According to r²SCAN+rVV10, Rb2PtH2 (rubidium platinum hydride) (R-3m) has a calculated minimum direct band gap with spin-orbit coupling of 2.00 eV. According to r2SCAN, Zr5FeSb2 (zirconium iron antimonide) (I4/mcm) has an E_form of -0.58 eV/atom. According to r²SCAN+rVV10 shifted to the HSE06 gap, Sr3SbP (Pnma) has a calculated excess of the optical onset over the energy gap of 0.13 eV, an absorption threshold for vertical transitions at α = 10 μm⁻¹ of 2.26 eV, a direct absorption coefficient at 589 nm of 4.6 per μm and an ideal solar cell efficiency η (thickness L = 0.5 μm, direct absorption) of 25.4 %. According to r²SCAN+rVV10 shifted to the HSE06 gap, intermetallic Cs2PdBi2 (Cmcm) has a refractive index along the a axis at 589 nm of 3.00, a refractive index n along [010] at λ = 589 nm of 3.36 and a n_c(589 nm) of 3.15. At the r2SCAN level, LuNiC2 (lutetium nickel carbide) (Amm2) shows a V_zz(Lu) of -4.59 ×10²¹ V/m², an EFG asymmetry (Lu) of 0.26, an unsigned quadrupole coupling constant (QCC) of Lu of 387 MHz, a maximum lutetium nuclear quadrupole resonance (NQR) frequency of 82.4 MHz, a V_zz(Ni) of -0.68 ×10²¹ V/m² and an EFG asymmetry (Ni) of 0.78. According to r2SCAN, La4Au2O9 (lanthanum gold oxide) (Pbcn) has a m_e* along c of 1.7 mₑ, an electron mass parallel to the a-axis of 3.0 mₑ and an electron effective mass along the b axis of 5.2 mₑ. According to HSE06, RbPaTe2Cl (P21/m) has a calculated E_g^dir of 2.33 eV. According to r²SCAN+rVV10, NaSc5Te8 (sodium scandium telluride) (C2/m) has a calculated minimum direct band gap with spin-orbit coupling of 0.53 eV. At the r2SCAN level, Pt7AlSn2 (I4/mmm) shows an average interband ε₂ between 800 and 2500 nm of 40. According to r²SCAN+rVV10, Ca2LaZn2Si2 (calcium lanthanum zinc silicide) (R-3m) has a bare intraband plasma frequency ħω_p of 2.45 eV, a minimum Drude plasma frequency over polarization directions of 1.98 eV, a lowest plasmon energy of 12.47 eV, a solar absorptivity of the opaque material of 53 %, a daylight transmission at 10 nm thickness of 32 % and an energy width ΔE of the hyperbolic window of 0.00 eV. At the r²SCAN+rVV10 level, ZrH2I2Br2 (C2/m) shows a V_zz(Br) of 7.48 ×10²¹ V/m², an EFG asymmetry (Br) of 0.08, an unsigned quadrupole coupling constant (QCC) of Br of 55.9 MHz and a maximum bromine nuclear quadrupole resonance (NQR) frequency of 28.0 MHz. According to r²SCAN+rVV10, La4AuPTe2 (P2/m) has a phosphorus 3p band centre (filled states only, Fermi level at zero) of -2.49 eV, a n(Te 5s) per atom summed over filled states of 1.6, a tellurium 5s band centre (filled states only, Fermi level at zero) of -11.80 eV, a n(Te 5p) per atom summed over filled states of 4.4 and a tellurium 5p band centre (filled states only, Fermi level at zero) of -3.50 eV.